Calculated properties

Co$_3$Fe$_3$NiPd$_2$ (P31m)
functional: MACE-MPA-0 (machine-learned potential)
volume: 12 A^3/atom

CsCl-type CsH (Pm-3m), neutral Cs interstitial, 32-atom cell
functional: PBE+D3(BJ)
total spin moment m$_s$ of the cell: 0.944 μ_B
maximum atom-resolved spin moment: 0.052 μ_B

Be2YTaSi2 (P-3m1), neutral Ta vacancy, 24-atom cell, from the pure elements
functional: LAK
remark: doubtful: it includes the strain energy of another functional's geometry
formation energy E$_f$: 2.8 eV

Fe$_3$Ni$_2$, thin (001)-oriented layer, film thickness ca. 13 Å, Miller indices {100} in the underlying tetragonal lattice, Co substitution at the outermost Ni positions
functional: DFT-LDA
average DOS within approximately ±0.2 eV of the Fermi level: 1.335 states/eV per atom
spin polarisation in the vicinity of the Fermi level: -19.65 %
maximum atom-resolved spin moment: 2.347 μ_B

GeN$_4$Sn$_2$(010) surface (P2$_1$/m), 8.3 Å thick
functional: r2SCAN+D3(BJ)
CBM depth below vacuum: 5.5 eV

CSi$_2$ (Cm)
functional: revPBE
remark: doubtful: it includes the strain energy of another functional's geometry
heat of formation: 0.2 eV per atom

B2NP (R3m), (11-20) surface, 4.3 Å film
functional: DFT-LDA
remark: doubtful
work function: 5.8 eV

Te5Se3 (Pm-3m)
functional: DFT (PBEsol)
B$_0$: 66 GPa

BrRb(110) surface (Pm$\bar{3}$m), 16.8 Å thick
functional: DFT-LDA
surface formation energy: 0.2 J m-2

Ni$_3$Sb$_2$Sn$_2$(001) surface (C2/m), 15.4 Å thick
functional: DFT (PBE)
average DOS within approximately ±0.2 eV of the Fermi level: 0.507 states/eV per atom

BiGeSbTe4, neutral V_{Te} defect (next to 3 Bi and 3 Ge) in a sheet, simulation box of 28 atoms
functional: PBE0@PBE
remark: doubtful
CBM depth below vacuum: 4.4 eV

Al$_2$CuPt (P4/mmm), point defect Ir$_{Pt}$, 12.5% Ir doping
functional: DFT (PBEsol)
a-axis lattice constant: 4.073 angstrom
c-axis length: 3.284 angstrom
average distance from the dopant site to its 12 nearest neighbors: 2.692 angstrom
relative change in mean atomic volume: -0.345 %